LAK gives SnSiO4 [Cmmm] (remark: doubtful: it includes the strain energy of another functional's geometry) a formation energy of -2.3 eV/atom.

mBEEF predicts that TaPt3 [P-6m2] (remark: doubtful: it includes the strain energy of another functional's geometry) has a formation energy of -0.3 eV/atom.

TPSS gives BaSrHgSn [P4/mmm] (1 + 1 superlattice) (remark: doubtful: it includes the strain energy of another functional's geometry) a formation energy of -0.6 eV/atom.

r2SCAN predicts that ordered Ta0.5Nb0.5B2 [P6/mmm] (1:1 superlattice) has a formation energy of -0.7 eV/atom.

rVV10 gives ZnCdC2N4 [P-3m1] (3 + 3 superlattice) a formation energy of 0.0 eV/atom.

HSE06 predicts that EuAuAs [P63/mmc] (remark: doubtful: it includes the strain energy of another functional's geometry) has a formation energy of -1.0 eV/atom.

r2SCAN+rVV10 gives SnZnTeSe [P3m1] a formation energy of -0.3 eV/atom.

r2SCAN+D3(BJ)-ATM predicts that Y10CP [R-3m] (1 + 1 superlattice) (remark: doubtful: it includes the strain energy of another functional's geometry) has a formation energy of -0.4 eV/atom.